First-principles data

Crystal	Case	Functional	Remark	Angle between the chain axis and the surface normal [degrees]
bare (111)-oriented platinum surface	ordered monolayer of the phosphonic acid C12H24F3O3P (R-PO(OH)2 → RPO3H* + ½ H2, R = 12,12,12-trifluorododecyl), 3.75 molecules/nm², 1 per cell	rev-vdW-DF2	this kind of calculation missed its lab check; such tilts were far too large	47